ordered Hg0.8Zn0.2Se0.2Te0.8 in #82, neutral tellurium vacancy, 30-atom cell, from the pure elements | LDA (remark: doubtful: it includes the strain energy of another functional's geometry) | formation energy 2.1 eV
Cu2HgSnS2Se2 in #42 | HSE | theoretical largest eigenvalue gap in the neighborhood of the Fermi level 0.582 eV | theoretical energy separation between the highest filled and lowest empty states 0.582 eV
Pt-Ni-Zn compound PtNi6Zn2 in #12, (100) facet, 7.6 Å film | GGA-PBEsol | surface energy per unit area 2.1 J/m^2
Ta-Mo compound Ta7Mo5 in #65, scandium substitutional on tantalum (next to 8 Ta), 1 in 14 | r²SCAN | unit cell dimension a 6.519 angstrom | lattice constant b 19.49 angstrom | c 3.217 angstrom | avg. dopant–NN distance (8 neighbors) 2.887 angstrom | per-atom volume change ΔV/V_0 0.781 %
La2Cu2SO3 in #166 | MACE-MPA-0 (machine-learned potential) (remark: doubtful: the cell and its end members may not have kept one structure) | excess enthalpy over a mechanical mixture of R-3m LaCuO2 and R-3m LaCuS2 285.0 meV atom⁻¹
Hf-Fe-Co compound HfFeCo4 in #216, neutral hydrogen interstitial, 24-atom cell, from the pure elements | r2SCAN+rVV10 | formation energy 0.3 eV
Ga3Al4P3Sb4 in Cm, neutral Sb vacancy (site 1 of 4), 42-atom cell | LDA | theoretical energy separation between the highest filled and lowest empty states 0.000 eV
post-perovskite CaIrO3 (110) surface, 6.0 Å film | GAM (remark: doubtful: it includes the strain energy of another functional's geometry) | surface energy per unit area 1.1 J/m^2
In2GaAl3Sb6 (indium gallium aluminum antimonide) in #156, neutral indium vacancy (site 1 of 2), 36-atom cell, from the pure elements | r²SCAN (remark: doubtful) | formation energy 2.3 eV
AcCuTeO6 in #149 | r2SCAN+D3(BJ) | net magnetization 0.2 Bohr magnetons per atom
CaAlAsO (11-20) surface in #186, 5.8 Å film | sX-LDA | electron affinity χ 3.0 eV
CoPt3Ni3 in R3m | PET-OMat-S (machine-learned potential) | C44 68.74 GPa | Poisson's ratio (Voigt–Reuss–Hill average) 0.319 | polycrystalline longitudinal sound velocity 4.742 km s⁻¹ | aggregate shear-wave velocity V_S 2.443 km s⁻¹ | elastic Debye temperature θ_D 344.6 K
SrLaCuTe3 in P21/m, (010) surface, 6.6 Å film | HSE | ionization energy 4.8 eV
InGa3Al4As8 in Pm, neutral As vacancy (site 6 of 8), 64-atom cell | r²SCAN | average outward movement of the atoms coordinating the defect site -0.246 angstrom | maximum change in position of a host atom 0.470 angstrom
LuAuSi (lutetium gold silicide) in #187 | HSE (remark: doubtful: it includes the strain energy of another functional's geometry) | formation energy -0.8 eV atom⁻¹
ZrSnSiGeO8 in #119 | v2-sregTM | CBM effective mass 0.42 m₀